Simulation summary

| formula | symmetry | theory | result |
|---|---|---|---|
| In2P2S2TeSe5 | P1 | r²SCAN | ⟨d_NN⟩ for Te 2.455 angstrom |
| Na₂Au₂Ba₂Te₃Se | P1, No. 1 | r²SCAN | ⟨d_NN⟩ for Te 2.589 angstrom |
| Be₂Hg₄TeSe₅ | Cm, No. 8 | HSE06 | ⟨d_NN⟩ for Te 2.445 angstrom; ⟨d_NN⟩ for Se 2.233 angstrom |
| In₂P₂S₂Te₃Se₃ | P1, No. 1 | r²SCAN | ⟨d_NN⟩ for Te 2.465 angstrom |